Calculated properties

[DD-RSH-CAM] rhombohedral Sb₂Te₃, C-on-Te substitution (CTe), at the 6c position, 3 × Sb at ⟨d⟩ = 3.00 Å: distance between C and its nearest neighbor Sb in the -2 charge state = 2.13 Å, off-center displacement of C (charge state -2) = 0.83 Å